bare (0001) face of ruthenium, bis(ethylcyclopentadienyl)ruthenium adsorbed on a full inhibitor layer of 1,3-diisopropylimidazol-2-ylidene (bound by IiPr → C9H15N2* + ½ H2; 1.9 per nm²), simulation cell cross-section 1.57 nm² by optB88-vdW//r2SCAN+rVV10 (remark: not checked against measurements) → molecular adsorption energy (negative if bound) -0.89 eV
β-Si3N4(0001) with 6.0 OH and 6.0 NH per nm², carrying the product of O-H* + Mo(MeCp)(CO)2(NO) → O-Mo(CO)2(NO)* + MeCpH, H2 adsorbed, simulation cell cross-section 1.50 nm² by optB88-vdW//r2SCAN+rVV10 (remark: not checked against measurements; the precursor's own reaction is doubtful; the slab has a lower form) → molecular adsorption energy (negative if bound) -0.20 eV
bare (110) face of copper, bis(ethylcyclopentadienyl)ruthenium adsorbed, simulation cell cross-section 1.08 nm² by r2SCAN+rVV10 (remark: crowded by its periodic images) → molecular adsorption energy (negative if bound) -1.32 eV
bare W(110), MoCl5 adsorbed on a full inhibitor layer of (3-aminopropyl)triethoxysilane (bound by APTES → SiC7H18NO2* + C2H5O*; 1.3 per nm²), 1.48 nm² cell by r2SCAN+rVV10 (remark: not checked against measurements; the adsorbed precursor is ionized, so this holds only at about one per cell; the reference layer relaxed to a lower form) → molecular adsorption energy (negative if bound) -2.74 eV
clean TiN(100), (cyclopentadienyl)indium adsorbed on a full inhibitor layer of aniline (bound by aniline → C6H6N* + ½ H2; 4.5 per nm²), less one molecule per cell,, simulation cell cross-section 1.78 nm² by optB88-vdW//r2SCAN+rVV10 (remark: not checked against measurements; its electronic state is in doubt) → molecular adsorption energy (negative if bound) -0.64 eV
amorphous HfO₂ with 6.7 OH/nm², tris(acetylacetonato)ruthenium adsorbed, simulation cell cross-section 2.39 nm² by HSE06-D3(BJ)//r2SCAN+rVV10 (remark: not checked against measurements; one patch of a glass that a learned potential made) → molecular adsorption energy (negative if bound) -1.85 eV
bare cubic TaN(100), distorted, tetrakis(dimethylamido)hafnium adsorbed, simulation cell cross-section 1.54 nm² by RPBE//r2SCAN+rVV10 (remark: not checked against measurements; a structure isn't fully relaxed; includes a rearrangement of the surface; its electronic state is in doubt; the ideal slab's distortion is peculiar to this cell) → molecular adsorption energy (negative if bound) -0.31 eV
amorphous MoO3 with 4.1 OH per nm² (a model of molybdenum's native oxide), tetrakis(dimethylamido)hafnium adsorbed on a full inhibitor layer of bis(dimethylamino)dimethylsilane (bound by SiMe2(NMe2)2 + H* → SiC4H12N* + C2H7N; 2.0 per nm²), less one molecule per cell,, 1.46 nm² cell by HSE06-D3(BJ)//r2SCAN+rVV10 (remark: not checked against measurements; its electronic state is in doubt; one patch of a glass that a learned potential made) → molecular adsorption energy (negative if bound) -1.97 eV
native oxide of Co metal (wurtzite CoO(0001) model, 5.7 bridging OH groups per nm²), MoCl5 adsorbed on a full inhibitor layer of aniline (bound by aniline + OH* → C6H6N* + H2O; 3.6 per nm²), less one molecule per cell,, simulation cell cross-section 1.40 nm² by r2SCAN+rVV10 (remark: not checked against measurements; includes a rearrangement of the surface; the reference layer relaxed to a lower form) → molecular adsorption energy (negative if bound) -2.42 eV
amorphous SiO₂ with 4.1 OH/nm², dicarbonyl(cyclopentadienyl)cobalt adsorbed on a full inhibitor layer of acetic acid (bound by AcOH + OH* → C2H3O2* + H2O; 3.4 per nm²), simulation cell cross-section 1.45 nm² by HSE06-D3(BJ)//r2SCAN+rVV10 (remark: not checked against measurements; one patch of a glass that a learned potential made; the slab has a lower form) → molecular adsorption energy (negative if bound) -0.66 eV
amorphous TiO₂ carrying chemisorbed O-Mo(PhEt)(PhEt·H)* (from Mo(PhEt)2 + O-H*, H added to one PhEt), 4.1 OH per nm², H2 adsorbed, simulation cell cross-section 1.46 nm² by r2SCAN+rVV10 (remark: not checked against measurements; one patch of a glass that a learned potential made; the precursor's own reaction is doubtful) → molecular adsorption energy (negative if bound) -0.08 eV
Si(100)-(2×1), with one H on each dimer atom, carrying the product of Mo(C6H6)2 → Mo(C6H6)* + C6H6, H2 adsorbed, simulation cell cross-section 1.18 nm² by optB88-vdW//r2SCAN+rVV10 (remark: not checked against measurements; a bond of the adsorbed molecule is much longer than in the gas; the precursor's own reaction is doubtful) → molecular adsorption energy (negative if bound) -0.66 eV